| Compound | Case | Theory | Remark | Core-level Ir 4f7/2 binding energy (from the Fermi level, calibrated to one measured line) [eV] | Core-level Ir 4f7/2 binding-energy shift (relative to the substrate's own line) [eV] |
|---|---|---|---|---|---|
| uncovered (111) face of iridium | surface Ir atom (bonded to 9 Ir, and to F of the adsorbate; 0.1 Å above the adsorbate-free surface's top heavy atom) beside adsorbed atomic F, surface concentration Γ = 0.98 nm⁻² | PBEsol ΔSCF on r2SCAN+rVV10 geometries | its lab check passed, but had no case like this | 60.95 | 0.14 |